Calculated properties

Formula, Space group, Method, Result
ZrIn₂S₃, P2₁/m, r2SCAN+rVV10, conduction-band density-of-states effective mass 2.5 m0; effective conduction band density of states (300 K) 9.7e+19 cm^-3; energy separation between the two lowest conduction bands 0.00 eV; effective mass of a hole (m*_h) 0.39 m0; valence-band density-of-states effective mass 1.0 m0; VB effective density of states at 300 K 2.6e+19 cm^-3
ZrRhPdIn, F-43m, r2SCAN, modulus of rigidity (G) 36.9 GPa; Young's modulus of elasticity 103 GPa; Poisson's ratio (μ) 0.40; D_calc 9.91 g/cm^3; bulk modulus −V(∂P/∂V) 166 GPa; A^U 3.2
ScAgSbS₄, Imma, r2SCAN, unscreened Drude plasma energy 2.28 eV; minimum unscreened ħω_p over polarizations 1.83 eV; lowest plasmon frequency 17.92 eV; opaque-surface solar absorptance α_sol 74 %; fraction of daylight transmitted by a 10-nm-thick film 60 %; energy width ΔE of the hyperbolic window 0.03 eV
PaLa₃Rb₃Se₈, R3̄m, r2SCAN+rVV10, average Rb Bader charge 0.80 e; average La Bader charge 1.86 e; average Pa Bader charge 2.11 e; average Se Bader charge -1.26 e
ordered LaIr₂Sn₀.₅Ge₁.₅, P4̄m2, r2SCAN, per-atom electron population of the occupied Sn(5s) states 1.3; centroid of the occupied Sn 5s PDOS (E_F = 0) -8.18 eV; per-atom electron population of the occupied Sn(5p) states 2.5; centroid of the occupied Sn 5p PDOS (E_F = 0) -3.90 eV; per-atom electron population of the occupied Ge(4s) states 1.4; centroid of the occupied Ge 4s PDOS (E_F = 0) -9.38 eV
Sn₂AuFr, Cmcm, r2SCAN, absorption cross section per unit volume of a small sphere in water from 400 to 700 nm 13 μm²/μm³; absorption cross section per unit volume of a small sphere in water from 700 to 1350 nm 4.5 μm²/μm³
Al₅Pd₄Hf, P4/mmm, r2SCAN, optical reflectivity R at 450 nm 41 %; optical reflectivity R at 550 nm 50 %; optical reflectivity R at 633 nm 60 %; optical reflectivity R at 650 nm 61 %
WCa₂SrO₆, R3, r2SCAN, Pugh ratio (K/G) 2.33; longitudinal wave velocity 5.78 km s⁻¹; speed of sound (transverse waves) 3.02 km s⁻¹; mean sound velocity v_m 3.38 km s⁻¹; Θ_D 415 K; minimum lattice thermal conductivity 1.1 W m⁻¹ K⁻¹
Bi₃InPd₄Sr₂, P4̄m2, r2SCAN+rVV10, unscreened Drude plasma energy 4.37 eV; minimum unscreened ħω_p over polarizations 3.20 eV; lowest plasmon frequency 11.10 eV; plasmonic quality factor −ε_1/ε_2 at 633 nm 0.92; opaque-surface solar absorptance α_sol 39 %; fraction of daylight transmitted by a 10-nm-thick film 53 %
CeLaN₂I, P2₁/m, r2SCAN+rVV10, energy separation between the two highest valence bands 0.14 eV
full-Heusler Co₂MnAs, -, r2SCAN, per-atom electron population of the occupied Mn(3d) states 5.7; centroid of the occupied Mn 3d PDOS (E_F = 0) -2.65 eV; per-atom electron population of the occupied Co(3d) states 7.9; centroid of the occupied Co 3d PDOS (E_F = 0) -2.33 eV; per-atom electron population of the occupied As(4s) states 1.6; centroid of the occupied As 4s PDOS (E_F = 0) -13.01 eV
CuPt₆Co, P4/mmm, r2SCAN, maximum ρλ over the transport axes 8.88 ×10⁻¹⁶ Ω m²
Nb3W2Mo2, P-1, r2SCAN, per-atom electron population of the occupied Nb(4d) states 4.2; centroid of the occupied Nb 4d PDOS (E_F = 0) -2.03 eV; per-atom electron population of the occupied W(5d) states 4.9; centroid of the occupied W 5d PDOS (E_F = 0) -2.43 eV; per-atom electron population of the occupied Mo(4d) states 5.2; centroid of the occupied Mo 4d PDOS (E_F = 0) -2.33 eV
V₂K₃Br₂F₅, I4/mmm, r2SCAN+U, total magnetic moment per atom 0.00 μB per atom
Nb3Rh2Au, P4/mmm, r2SCAN, maximum ρλ over the transport axes 10.3 ×10⁻¹⁶ Ω m²
Ni₂MnMgC, P4/mmm, r2SCAN, average Bader volume of Mg 5.5 Å³; average Bader volume of Mn 13.3 Å³; average Bader volume of Ni 14.6 Å³; average Bader volume of C 9.2 Å³